Computed values

formula; case; method; remark; ground-state q_Bader(N) [e]; QTAIM charge of N in the presence of the core hole, including the hole's charge [e]
amorphous Si3N4 with NH2 and NH surface densities of 4.3 and 4.3 nm⁻², respectively; "surface N atom (bonded to H and 2 Si, and to In of the adsorbate; 0.8 Å below the adsorbate-free surface's top heavy atom) beside reacted InMe3 (split into C2H6In (on N) and CH3 (on Si)), coverage 0.86 per nm²"; r2SCAN on r2SCAN+rVV10 geometries; "one small patch, and a learned potential made the glass; the surface is metastable, as it has a lower form; other products may be lower"; -1.89; -1.54